Computed values

[r2SCAN] AgCuZnGeTe4 (I-4): rigidity modulus = 20 GPa, Young's modulus = 54 GPa
[r2SCAN+rVV10] La5N4H (C2/m): rigidity modulus = 57 GPa, Young's modulus = 144 GPa
[r2SCAN+rVV10] Ti8C3N4 (P4_332): rigidity modulus = 175 GPa, Young's modulus = 425 GPa
[r2SCAN+rVV10] ordered SnTe0.25S0.75 (P-1): rigidity modulus = 19 GPa, Young's modulus = 47 GPa
[r2SCAN] Sr2P (Fd-3m): rigidity modulus = 11 GPa, Young's modulus = 28 GPa
[r2SCAN] ordered Ge0.5Si0.5O2 (P3_121): rigidity modulus = 35 GPa, Young's modulus = 83 GPa
[r2SCAN] Ba2ZnSi3 (Fmmm): rigidity modulus = 44 GPa, Young's modulus = 105 GPa
[r2SCAN] low-temperature Sn2Ni3: rigidity modulus = 68 GPa, Young's modulus = 178 GPa
[r2SCAN] SnAgTb (P6_3mc): rigidity modulus = 46 GPa, Young's modulus = 116 GPa
[r2SCAN] NbZrSi (I4/mmm): rigidity modulus = 66 GPa, Young's modulus = 173 GPa
[r2SCAN] Eu2AsCl (R-3m): rigidity modulus = 24 GPa, Young's modulus = 58 GPa
[r2SCAN+rVV10] cesium hexachloroniobate(V) (C2/c): rigidity modulus = 9 GPa, Young's modulus = 21 GPa
[r2SCAN] Y2AlGe3 (Pnma): rigidity modulus = 43 GPa, Young's modulus = 110 GPa
[r2SCAN+rVV10] Ge2TeSe (R-3m): rigidity modulus = 49 GPa, Young's modulus = 114 GPa
[r2SCAN] Pt3Hf (Pmmn): rigidity modulus = 91 GPa, Young's modulus = 243 GPa
[r2SCAN] Bi2La3Se (Immm): rigidity modulus = 32 GPa, Young's modulus = 80 GPa